{"formula": "Cd3Sc", "sg": "P6_3/mmc", "case": "(0001) facet, 9.6 Å slab", "xc": "DFT-r2SCAN", "surface energy σ [J/m^2]": 0.88}
{"formula": "NiCoRu2", "sg": "Pmmm", "case": "(110) facet, 4.2 Å slab", "xc": "DFT-r2SCAN", "remark": "doubtful: it includes the strain energy of another functional's geometry", "surface energy σ [J/m^2]": 2.19}
{"formula": "MoVN2", "sg": "P-3m1", "case": "(10-10) facet, 7.2 Å slab", "xc": "PET-MAD-S 1.6 (machine-learned potential)", "surface energy σ [J/m^2]": 2.28}
{"formula": "ordered Ta0.5Nb0.5C", "sg": "C2/m", "case": "(010) facet, 4.7 Å slab", "xc": "DFT-PBE", "remark": "doubtful: it includes the strain energy of another functional's geometry", "surface energy σ [J/m^2]": 3.32}
{"formula": "Al3In", "sg": "I4/mmm", "case": "(100) surface, 8.4 Å film", "xc": "DFT (LDA)", "remark": "doubtful: it includes the strain energy of another functional's geometry", "surface energy σ [J/m^2]": 0.89}
{"formula": "Ag", "sg": "Fm-3m", "case": "(001) facet, 10.1 Å slab", "xc": "LDA (VWN)", "remark": "doubtful: it includes the strain energy of another functional's geometry", "surface energy σ [J/m^2]": 1.28, "experimental value": "Ag (Fm-3m): mean surface energy = 1.14 J/m² (crystal-vapor)"}
{"formula": "GaNi2As", "sg": "Pmn2_1", "case": "(100) facet, 3.5 Å slab", "xc": "DFT-PBE", "surface energy σ [J/m^2]": 1.00}
{"formula": "SnAuLu", "sg": "F-43m", "case": "(110) facet, 11.8 Å slab", "xc": "PET-OMAD-S (machine-learned potential)", "surface energy σ [J/m^2]": 1.23}
{"formula": "PdCoSi2", "sg": "P2_1", "case": "(100) facet, 4.6 Å slab", "xc": "MACE-MPA-0 (machine-learned potential)", "surface energy σ [J/m^2]": 1.04}
{"formula": "anti-NiAs-type NbN", "case": "(10-10) facet, 5.2 Å slab", "xc": "DFT-PBEsol", "remark": "doubtful: it includes the strain energy of another functional's geometry", "surface energy σ [J/m^2]": 2.62}
{"formula": "MnP-type PdSi", "sg": "Pnma", "case": "(001) surface, 6.1 Å film", "xc": "DFT (LDA)", "remark": "doubtful: it includes the strain energy of another functional's geometry", "surface energy σ [J/m^2]": 1.88}
{"formula": "alpha-Ca", "case": "(110) facet, 9.8 Å slab", "xc": "PET-OMat-S (machine-learned potential)", "surface energy σ [J/m^2]": 0.47}
{"formula": "C49 TiSi2", "sg": "Cmcm", "case": "(001) facet, 3.6 Å slab", "xc": "DFT-PBEsol", "remark": "doubtful: it includes the strain energy of another functional's geometry", "surface energy σ [J/m^2]": 1.94}
{"formula": "ordered Ga0.5Al0.5Sb", "sg": "Pmc2_1", "case": "(010) facet, 7.6 Å slab", "xc": "PBE+D3(BJ)", "remark": "doubtful: it includes the strain energy of another functional's geometry", "surface energy σ [J/m^2]": 0.68}
{"formula": "ZrNiSi2", "sg": "Pmn21", "case": "(010) surface, 17.2 Å film", "xc": "DFT-PBE", "surface energy σ [J/m^2]": 2.04}
{"formula": "alpha-cristobalite SiO2", "sg": "P41212", "case": "(101) surface, 8.0 Å film", "xc": "MACE-MPA-0 (machine-learned potential)", "surface energy σ [J/m^2]": 1.11, "experimental value": "SiO2 (amorphous): mean surface energy = 0.259 J/m² (296 K, surface in air, HF solution calorimetry)"}
{"formula": "AgZn2", "sg": "P63/mmc", "case": "(10-10) surface, 8.8 Å film", "xc": "MACE-MPA-0 (machine-learned potential)", "surface energy σ [J/m^2]": 0.73}
{"formula": "GaAlO3", "sg": "Pmn21", "case": "(100) surface, 10.7 Å film", "xc": "PBE+D3(BJ)", "remark": "doubtful: it includes the strain energy of another functional's geometry", "surface energy σ [J/m^2]": 1.24}
{"formula": "NiPdSi2", "sg": "P2_1/m", "case": "(001) facet, 5.9 Å slab", "xc": "DFT-PBE", "surface energy σ [J/m^2]": 1.63}
{"formula": "orthorhombic NiSi", "sg": "Pnma", "case": "(001) facet, 8.5 Å slab", "xc": "RPBE", "remark": "doubtful: it includes the strain energy of another functional's geometry", "surface energy σ [J/m^2]": 1.91}
{"formula": "InAlO3", "sg": "R3c", "case": "(11-20) facet, 7.8 Å slab", "xc": "PET-MAD-S 1.6 (machine-learned potential)", "surface energy σ [J/m^2]": 1.50}
{"formula": "rutile CrO2", "sg": "P4_2/mnm", "case": "(100) facet, 4.4 Å slab", "xc": "DFT-PBEsol", "surface energy σ [J/m^2]": 1.10}
{"formula": "Al2GaScP4", "sg": "P4/mmm", "case": "(110) facet, 12.9 Å slab", "xc": "SevenNet-0 (machine-learned potential)", "surface energy σ [J/m^2]": 0.45}
{"formula": "ReMo2", "sg": "Fmmm", "case": "(100) facet, 7.8 Å slab", "xc": "vdW-DF-cx", "surface energy σ [J/m^2]": 3.84}